| Compound | Case | Functional | Remark | Result |
|---|---|---|---|---|
| α-cristobalite SiO₂(101) slab bearing 4.9 single silanols (≡Si-OH) per square nanometer of surface | band of the O-H stretch of hydrogen-bonded OH bonded to Al and Si (one mode per cell) at the reacting site after the step Al-O-H* + HfCl4 → Al-O-HfCl3* + HCl (earlier: AlMe3 monomer binds at O-H and loses Me as CH4, then H2O replaces the grafted group's Me with OH, releasing CH4 (twice)), 1.6 nm² supercell | rev-vdW-DF2 | the product may have lower forms | mean length of the stretching bonds 1.011 Å |
| Ir(111), with a quarter layer of O in fcc hollows (2×2) | band of the C-H stretch of CH bonded to two C and Ru (5 modes per cell) at the reacting site after the step RuCp2 → Ru(C5H5)* + C5H5*, 1.0 nm² cell | r2SCAN+rVV10 | the product may have lower forms | mean length of the stretching bonds 1.081 Å; Cartesian force constant between the bond's two atoms (along the bond) 33.9 eV/Å² |
| OH-terminated amorphous InGaZnO₄ (6.9 OH nm⁻²) | band of the O-H stretch of OH bonded to Ga and In (one mode per cell) at the reacting site after the step O-H* + O-SiH2(NEt2)* → (O)2SiH2* + HNEt2 (earlier: SiH2(NEt2)2 binds at O-H and loses NEt2 as HNEt2), 1.2 nm² supercell | GGA-PBEsol | one small patch, and a learned potential made the glass; the product may have lower forms | mean length of the stretching bonds 0.975 Å |
| HfO₂(1̄11) (monoclinic, hydroxylated, terminal OH 2.3/nm², bridging OH 2.3/nm²) | band of the symmetric Mo-O stretch of O bonded to Hf and Mo (one mode per cell) at the reacting site after the step O-H* + O-MoO2Cl* → (O)2MoO2* + HCl (earlier: MoO2Cl2 binds at O-H and loses Cl as HCl), 1.3 nm² supercell | rev-vdW-DF2 | other bonds also changed, which the equation doesn't show; the product may have lower forms | mean length of the stretching bonds 1.826 Å |
| β-Si₃N₄(0001) with NH₂ and NH coverages of 6.0 and 6.0 nm⁻² | band of the Si-N stretch of NH2 bonded to Ru and Si (mixed with the motion of the slab's own bonds; one mode per cell) at the reacting site after the step Ru(dmbd)(CO)3 → Ru(dmbd)(CO)2* + CO (dmbd = 2,3-dimethylbutadiene), 1.5 nm² supercell | rev-vdW-DF2 | the product may have lower forms | mean length of the stretching bonds 1.796 Å |
| bare Rh(111) | band of the C-H stretch of CH3 bonded to C (the lower in wavenumber of 2 such; one mode per cell) at the reacting site before the step Et* + H* → C2H6 (earlier: C2H6 dissociates at a bond to H), 1.0 nm² cell | rev-vdW-DF2 | - | mean length of the stretching bonds 1.122 Å |
| bare Mo(110) surface | band of the antisymmetric Si-C stretch of CH3 bonded to Mo and Si (one mode per cell) at the reacting site after the step SiMe3(NMe2) → SiMe3* + NMe2*, 1.1 nm² supercell | r2SCAN+rVV10 | the product may have lower forms | mean length of the stretching bonds 1.921 Å; Cartesian force constant between the bond's two atoms (along the bond) 9.9 eV/Å² |
| dimerized Si(100) slab (2×1 reconstruction, one terminal H per dimer atom) | band of the C-C stretch of CH bonded to two C and Ru (mixed with the bend of CH bonded to two C and Ru; the 3rd highest in wavenumber of 3 such; 2 modes per cell) at the reacting site after the step Si-H* + Ru(EtCp)(dmpd) → Si-Ru(EtCp)* + Hdmpd (dmpd = 2,4-dimethylpentadienyl), 1.2 nm² supercell | GGA-PBEsol | the product may have lower forms | mean length of the stretching bonds 1.442 Å |
| bare Ru(0001) surface | band of the Ti-N stretch of N bonded to two C and Ti (one mode per cell) at the reacting site after the step Ti(NMe2)4 → Ti(NMe2)3* + NMe2*, 1.0 nm² supercell | r2SCAN+rVV10 | the product may have lower forms | mean length of the stretching bonds 1.923 Å; Cartesian force constant between the bond's two atoms (along the bond) 15.2 eV/Å²; share of the named motion in the band 46 % |